## (1 1 1)-oriented tetragonal BiPb2Sr surface in No. 123
r2SCAN+rVV10 results
surface energy σ: 0.5 J/m²

## (1 1 2)-oriented tetragonal Be2GaN4V surface in No. 121
r2SCAN meta-GGA results
remark: may be polar
surface energy σ: 2.9 J/m²